Simulation summary

| compound | space group | case | functional | remark | result |
|---|---|---|---|---|---|
| the gas-phase dissociative ionization e⁻ + SnBr3I → SnBr2I⁺ + Br + 2 e⁻ | - | - | r2SCAN-D4//ωB97X-D3(BJ) | not checked against measurements | thermodynamic threshold (T = 0 K) 10.98 eV |
| freestanding ZrO2 membrane with (011) faces and 8 cation layers, derived from the polar oIII polymorph (Pca2_1) | - | polar axis c, with 1 × (O²⁻ added on the positive face and O²⁻ taken off on the negative face) per 38 Å² cell | r2SCAN on r2SCAN+rVV10 geometries | not checked against measurements; includes the effect of the field from its faces' net charge; it may have no barrier to the lower form; rough, as the bare film leaves this phase; only metastable | ΔE per added surface charge pair vs. the bare slab (ΔE < 0 is favorable) 1.890 eV |
| rutile phase of TiO2 | - | (101) film at +2% biaxial strain, space group P1, the ideal rutile cell's axes | r2SCAN+rVV10 | not checked against measurements; its symmetry isn't settled | lattice parameter along the a axis 4.638 Å; b lattice parameter 4.676 Å; length of lattice vector c 2.940 Å; volume per formula unit 31.86 Å³; largest cell-angle deviation Δθ_max from 90° 1.6 deg |
| the aqueous oxidation of the Si-H bond of Si(OSiH3)3-H (a cluster model of silicon's native oxide) by H2O2 with HF | - | 3 further explicit waters, etchant at 1 mol/L, its parts already together, multistep oxidation | LC-ωPBE-D3(BJ)/SMD//B3LYP-D4 | this method missed its lab check; in ωB97M-V/SMD it lies below a neighboring minimum, so is no barrier from that side | Gibbs energy of activation for TS1 measured from the separated reactants (Si-O formation and H transfer, 25 °C) 75.7 kJ mol⁻¹ |
| pristine Ru(0001) | - | reaction Ru(chd)(CO)3 → Ru(chd)(CO)2* + CO* (Ru(chd)(CO)3 = tricarbonyl(1,3-cyclohexadiene)ruthenium) at a full inhibitor layer of ethanol (bound by EtOH → C2H5O* + ½ H2; 5.7 per nm²), 1.57 nm² surface unit cell | rev-vdW-DF2//r2SCAN+rVV10 | not checked against measurements; a spectator ligand has slipped on or left its metal; the inhibitors move aside, over an unknown barrier | energy of the adsorbed products relative to the separated reactants -1.44 eV |
| Fe adatom on free-standing O-doped 1H-MoS2 monolayer (one upper-face S replaced by O) | - | adsorbed from below | r2SCAN+rVV10 | this method missed its lab check | atom height above the monolayer mid-plane -2.53 Å |
| aqueous cleavage of the Si-H bond of Si(SiH3)(PH2)(OH)-H (a cluster model of silicon with phosphorus) by HF | - | 3 extra explicit H2O, [etchant] = 1 M, associative pathway | r2SCAN-D4/SMD//B3LYP-D4 | this method missed its lab check; in ωB97M-V/SMD it lies below a neighboring minimum, so is no barrier from that side | ΔG_TS1 vs. isolated reactants (Si–F bond making plus 2 H transfers, T = 25 °C) 46.5 kJ mol⁻¹ |
| amorphous In-Ga oxide (In:Ga = 1:2) | - | Ga atom (bonded to 5 O; to 4 O without the defect; 3.51 Å from the defect) at an O vacancy holding one H (charge -1; as H on metal; the missing O was bonded to 2 In and 2 Ga; nearest metals Ga at 1.9 Å, Ga at 2.4 Å, In at 2.5 Å, In at 2.6 Å and In at 2.7 Å) | DFT-r2SCAN | not checked against measurements; a learned potential made the glass; metals trap two of the electrons, and in HSE06 such forms are almost never as stable as charge +1; without the cell's charged background, about 0.2 eV higher per unit of positive charge; with the core hole its sign may differ | initial-state ΔBE(Ga 1s) vs. the Ga mean in the defect-free film -0.11 eV; Ga 1s binding energy shift in the initial-state approximation, relative to the same atom without the defect -0.15 eV |
| alpha-quartz SiO2 | P3221 | O-site P, μ_tot(q = +4) = 1 μB, μ_tot(q = +3) = 0 μB, q = +3 in a metastable atomic configuration | DFT-HSE06 | it has rearranged away from the named sites; one charge is never the lowest (negative U); a lower electronic state was found; an unsure charge correction; such values missed their lab check | E_rel (q = +4, from the q = +3 geometry) 1.16 eV; Huang–Rhys factor in charge state +4, starting from the geometry of charge state +3 25; effective phonon energy ħΩ in charge state +4, along the +4/+3 configuration coordinate 37 meV; E_rel (q = +3, from the q = +4 geometry) 1.14 eV; Huang–Rhys factor in charge state +3, starting from the geometry of charge state +4 27; effective phonon energy ħΩ in charge state +3, along the +4/+3 configuration coordinate 34 meV |
| otherwise hydrogen-covered silicon (001)-(2×1) surface | - | reaction SiH2CH3* + H* → SiH2* + CH4(g) (elimination from an adsorbed fragment; the group's CH3 leaves with the other site's H) at neighbouring atoms of two dimers in one row (Si-SiH2CH3 and Si-H), surface cell area 2.36 nm² | transition-state theory on r2SCAN+rVV10 | not checked against measurements | log k (base 10, s⁻¹), 400 °C -8.8; log k (base 10, s⁻¹), 600 °C -3.8; log k (base 10, s⁻¹), 800 °C -0.8; log k (base 10, s⁻¹), 1000 °C 1.4 |
| (100) slab in vacuum with 6 cation layers cleaved from bulk α-PbO2-type SnO2 (space group Pbcn) | - | indexed with a = 4.7 Å, b = 5.7 Å, c = 5.2 Å, no adsorbates | one-shot HSE06 on r2SCAN+rVV10 orbitals and geometries | this method missed its lab check; the k-mesh can miss a band edge | ionization energy (IE) from the bulk VBM to the mean vacuum level of the two faces 9.78 eV |
| fluorinated (-111) surface of monoclinic HfO2 with 18.3 F atoms per nm² | - | reaction Hf* + 4 F* + HCOOH(g) → Hf vacancy + HfF3(HCOO)(g) + HF(g) at a top Hf atom (originally bonded to already come out onto the surface, 6.3 Å from its site, and has 6 F), rebuilt surface structure, A_cell = 1.31 nm² | ωB97M-V//r2SCAN+rVV10 | r2SCAN+rVV10 missed its lab check on which materials etch; the surface has many rebuilt forms, and lower ones may exist; the surface is metastable, as it has a lower form | overall reaction energy per atom removed 3.10 eV |
| reaction IrF2* + H* → IrF* + HF* on Ir(211) precovered with 3.7 N per nm² | - | 1.09 nm² surface supercell | harmonic transition-state theory on rev-vdW-DF2 | this method missed its lab check on clean surfaces' barriers; an adsorbed state may be short-lived | log10 of the forward reaction rate per site in s⁻¹ at unit coverages and 200 °C 11.2; log10 of the forward reaction rate per site in s⁻¹ at unit coverages and 300 °C 11.5; log10 of the forward reaction rate per site in s⁻¹ at unit coverages and 400 °C 11.7 |
| single Si vacancy at the mixed Ca/Si-terminated CaSi(001) surface (CrB type) | - | ideal truncation of the bulk crystal | DFT-r2SCAN | not checked against measurements; may not be converged with the cell's size; uses lower magnetic states in which it wasn't relaxed; this ideal face wouldn't be stable in equilibrium | effective attempt frequency ν* (Vineyard) for migration across [100] 13 THz; abs(ν‡), imaginary mode at the transition state, across [100] 1.7 THz |
| Cs + Lu system (two neutral atoms in free space) | - | lowest-lying state found, taken as positive with the positive pole at Lu | scalar-relativistic r2SCAN | - | μ(R = 0.4 Å) 0.66 D; μ(R = 0.45 Å) 3.81 D; μ(R = 0.5 Å) 6.78 D; μ(R = 0.6 Å) 0.38 D; μ(R = 0.7 Å) -4.23 D; μ(R = 0.8 Å) -4.69 D |
| a-BN with sp² hybridization | - | one Ne atom, bottleneck of one cell, ring = 7 B + 7 N, d(bottleneck center–nearest atom) = 2.01 Å in the unperturbed host, guest–host d_min = 2.27 Å for Ne···N | rev-vdW-DF2 on r2SCAN+rVV10 geometries | not checked against measurements; the glass is a bond-switching model | Ea for permeation (highest transition state on the easiest route through the glass vs. the free gas) 2.03 eV; bottleneck energy of the easiest diffusion path through the glass, relative to the most stable site 2.18 eV |
| Si0.5Ge0.5(100)-(2×1), with one H on each dimer atom | - | etch step (*Ge)2(*GeH)SiH + HCl(g) → (*Ge)2SiHCl + *GeH2 (HCl breaking the Si-Ge dimer bond), at a site where one Si atom starts bonded to H at 1.49, Ge at 2.38, Ge at 2.39, Ge at 2.44 Å, 1.22 nm² cell | rev-vdW-DF2//r2SCAN+rVV10 | r2SCAN+rVV10 missed its lab check on barriers; one random arrangement of the alloy | activation energy Ea, referenced to the adsorbed state 1.20 eV; transition-state energy relative to the separated reactants 1.07 eV; reverse activation energy 1.85 eV; effective barrier, defined as the largest rise from any state to a later state 1.20 eV |
| a-InGaZnO (In:Ga:Zn = 5:1:3) | - | Zn atom (bonded to 4 O; 3.81 Å from the defect) at interstitial H (charge +1; as a hydroxyl; nearest metals Zn at 2.3 Å, Zn at 2.6 Å, In at 2.6 Å, In at 2.6 Å and Ga at 2.8 Å) | HSE06 on r2SCAN geometries | such values missed their lab check; a learned potential made the glass | electric quadrupole interaction constant C_Q(⁶⁷Zn) -18.6 MHz |
| the reaction Ti(CH3CH(CH3)O)3(NH3)* → Ti(CH3CH(CH3)OH)(CH3CH(CH3)O)2(NH2)* on N/Ti-terminated TiN(100) | - | - | RPBE//rev-vdW-DF2 | this method puts whole depositions too far uphill | surface reaction energy ΔE, each adsorbate in its own cell 0.35 eV |
| α-PbO2-type TiO2 with 2 Nd substituted for Ti and 1 O vacancy per 12 formula units | - | minimum-energy configuration among those examined, at zero applied stress | DFT-PBEsol | the same calculation in r2SCAN+rVV10 missed its lab check; the rutile cell is partly reconstructed; the rutile cell can't hold a distortion that may lower it; the α-PbO2-type cell is partly reconstructed; these methods wrongly put other TiO2 phases below rutile; the α-PbO2-type cell's phonons weren't tested | energy relative to rutile -100.4 meV per formula unit |
| Cu | Fm-3m | adsorbed H* on the (100) facet, (9 -1 1) vicinal slab, no reconstruction, steps ∥ [011], terraces 11.4 Å across, 1 H/7.6 Å of step, mid-terrace adsorption with 4-fold bonding to terrace Cu | DFT-PBEsol | converged only to about 0.04 eV | ΔΦ relative to the clean surface -0.02 eV |
| Mo–O bond cleavage in MoO2(OH)-OMoO2OH (a cluster model of MoO3) by aqueous NH2OH attacking through its O atom | - | 3 added explicit waters, c(etchant) = 1 mol/L, via initial addition of the new group to the metal | LC-ωPBE-D3(BJ)/SMD//B3LYP-D4 | this method missed its lab check; in ωB97M-V/SMD it lies below a neighboring minimum, so is no barrier from that side; includes the metal's uptake of water; the metal may hold too few waters; forms with a further bridge, which can be much lower, were left out | ΔG_TS2 (Mo-O breaking + H transfer, T = 25 °C, relative to the free reactants) 12.1 kJ mol⁻¹ |
| cyclo[C(CH3)CH2CH2CH2CH] adsorbed on Sc/Si-terminated ScSi(010) (axes c < a < b) | - | - | rev-vdW-DF2 | this method missed its lab check; the program warned about an electronic state | adsorption energy E_ads (negative = bound) -0.87 eV; energy of formation from CH4(g) and H2(g) 4.38 eV |
| ion-pair production in the gas phase (e + SiOCl → SiCl⁺ + O⁻ + e) | - | - | CCSD(T)//ωB97X-D3(BJ) | not checked against measurements | thermodynamic threshold (T = 0 K) 11.47 eV |
| CH3CC* → CH2CC* + H* on C49 TiSi2(021) (Si-terminated, a < c < b setting) | - | - | optB88-vdW//rev-vdW-DF2 | the same calculation in rev-vdW-DF2 missed its lab check | activation barrier relative to the adsorbed reactant 1.16 eV |
| Pt(CH2CHCH2)2 + N2H4 → Pt(CH2CHCH2)(NH2NH) + CH3CHCH2 (gas-phase protonolysis) | - | - | ωB97M-V//ωB97X-D3(BJ) | - | quantum tunnelling correction factor at 100 °C from the Eckart model for the highest transition state 2.3; quantum tunnelling correction factor at 200 °C from the Eckart model for the highest transition state 1.7; quantum tunnelling correction factor at 300 °C from the Eckart model for the highest transition state 1.4; quantum tunnelling correction factor at 400 °C from the Eckart model for the highest transition state 1.3 |
| pristine W(110) | - | reaction Hf(NEtMe)4 → Hf(NEtMe)3* + NEtMe* (Hf(NEtMe)4 = tetrakis(ethylmethylamido)hafnium) at a full inhibitor layer of butanal (bound by butanal → C4H7O* + ½ H2; 4.0 per nm²), less one molecule per cell,, 1.48 nm² supercell, gas pressure 10 Pa | transition-state theory on optB88-vdW//r2SCAN+rVV10 | not checked against measurements; from a constrained structure, not a true saddle; with estimated vibrations | log10 of the forward rate constant from the adsorbed state (s⁻¹) at 250 °C -26.5 |
| a-InGaZnO (In:Ga:Zn = 2:1:2) | - | In atom (bonded to 5 O; 2.51 Å from the defect) at interstitial H (charge +1; as a hydroxyl; nearest metals In at 2.5 Å, In at 2.7 Å, In at 2.8 Å, Zn at 2.8 Å and In at 2.9 Å) | DFT-r2SCAN | such values missed their lab check, which had only other elements; a learned potential made the glass; includes a lasting rearrangement of the glass | C_Q (e²qQ/h) of ¹¹⁵In 207 MHz; EFG tensor asymmetry 0.83 |
| pristine Mo(110) | - | reaction [O]* + Ru(tmm)(CO)3 → [O]Ru(tmm)(CO)2* + CO (Ru(tmm)(CO)3 = tricarbonyl(trimethylenemethane)ruthenium) at a full inhibitor layer of acetic acid (bound by AcOH → C2H3O* + O* + ½ H2; 3.9 per nm²), 1.54 nm² surface unit cell | r2SCAN+rVV10 | - | d(Ru–O) of the reacting pair at the TS 2.65 Å; d(Ru–C) of the reacting pair at the TS 2.48 Å |
| reaction chain-C6* → CCCC* + C2* on Si-terminated IrSi(011) (axes b < a < c) | - | chain-C6: a chain of bare carbon atoms | optB88-vdW//rev-vdW-DF2 | the same calculation in rev-vdW-DF2 missed its lab check | activation barrier relative to the adsorbed reactant 1.88 eV |
| antipolar o-ZrO2 (Pbca) with 3.12% Ba cation substitution compensated by 1.56% vacancies on the O sublattice | - | lattice-matched to the polar phase's (111) plane under -1% biaxial strain, own minimum-energy orientation, cation disorder from a single Zr31BaO63 SQS | DFT-r2SCAN | not checked against measurements | energy difference from the polar Pca2_1 film, E − E_film(Pca2_1) -16.6 meV per formula unit |
| a-InGaZnO (In:Ga:Zn = 2:2:1) | - | O atom (bonded to 2 In and 1 Ga at 1.87 to 2.53 Å), pristine, quenched model 5 | DFT-r2SCAN | such values missed their lab check; a learned potential made the glass | ¹⁷O quadrupolar coupling constant C_Q 3.41 MHz; EFG tensor asymmetry 0.73 |